Computed values

formula, space group, functional, remark, E_form [eV/atom], observed
MgCdHgSnO4, Cm, r2SCAN, -, -1.38, -
Mg3TiRh4, P4/mmm, PET-OMat-S (machine-learned potential), -, -0.63, -
RbKAg2Te2, P-3m1, MACE-MPA-0 (machine-learned potential), -, -0.68, -
RbAgTiF6, P312, PBEsol, -, -2.79, -
BaCaSnBi, Pmmm, HSE06, -, -0.67, -
SrHgAsH, P3m1, revTPSS, -, -0.52, -
TaRuIrCo, Pmmm, SevenNet-l3i5 (machine-learned potential), -, -0.40, -
MoVB4, P6/mmm, PBEsol, -, -0.57, -
WTiSiN, Pmm2, HSE06, doubtful: it includes the strain energy of another functional's geometry, -0.43, -
HfNiGe, P63mc, r2SCAN, -, -0.77, -
LiTlS, P3m1, PET-OMat-S (machine-learned potential), -, -0.76, -
Ta2ZnC, R3m, PBEsol, -, -0.41, -
Cs2ZnCl3F2, Amm2, SevenNet-l3i5 (machine-learned potential), -, -1.80, -
IrNiSb, P4/nmm, PET-OMat-S (machine-learned potential), -, 0.04, -
LuTiSi, P4/nmm, HSE06, -, -0.73, -
Sc4As3Se, Cmmm, r2SCAN, -, -1.72, -
LiSi2P3, Imm2, r2SCAN+SOC, -, -0.37, -
Sc2RuNi, P4/mmm, vdW-DF-cx, -, -0.60, -
ZnCdTe2, Pmc21, HSE06, -, -0.59, -
Sc2GaAlN4, P3m1, RPA@r2SCAN, -, -1.36, -
RhPt3, Pmmm, PBEsol, -, -0.01, -
HgInPS, R3m, PBEsol, -, -0.24, -
beta-SbO2, C2/c, r2SCAN+D3(BJ)-ATM, doubtful: it includes the strain energy of another functional's geometry, -1.53, Sb2O4 (phase not stated): formation enthalpy -907.5 kJ/mol (298 K)
Mo2RuNi, Pmm2, PBEsol, -, 0.02, -
Cs2Ga2SeTe3, C2, r2SCAN+D3(BJ)+SOC, -, -0.89, -
NaLi2O9, Imm2, MACE-MPA-0 (machine-learned potential), doubtful: it relaxed to a cell whose proportions differ from the given one's by over 8%, -0.80, -
CsCN, Pmmn, HSE06, -, -0.32, CsCN (Pm-3m): formation enthalpy -27 kcal/mol (298 K)
BaAg2SnTe4, I222, OFR2, -, -0.58, -
Cd2Zn4S5Se, R3m, r2SCAN, -, -0.89, -
LuScCF2, C2/m, WC, doubtful: it includes the strain energy of another functional's geometry, -2.51, -
CaYSeS, R3m, LDA, -, -2.16, -
Ca3GaN3, P4/mmm, RPA@r2SCAN, -, -0.75, -